Computed values

Within vdW-DF, the (100) surface plane of Ru₂CuO₆ [P4₂/mnm] (film thickness 4.5 Å) is found to have a D(E) averaged from about 0.2 eV below to about 0.2 eV above EF of 0.700 states/eV per atom.
WPt₂ [Immm] was studied in GGA-PBEsol, where its D(E) averaged from about 0.2 eV below to about 0.2 eV above EF equals 0.548 states/eV per atom and its mean Fermi speed equals 5.702 10⁵ m/s.
AuCu3-type USn₃ was studied in HLE17 (remark: not the ground state), where its D(E) averaged from about 0.2 eV below to about 0.2 eV above EF equals 2.330 states/eV per atom and its mean Fermi speed equals 1.336 10⁵ m/s.
The (110) surface plane of V₄Pt₅Au [P4/mmm] (film thickness 3.8 Å) was studied in r2SCAN+SOC, where its D(E) averaged from about 0.2 eV below to about 0.2 eV above EF equals 1.109 states/eV per atom.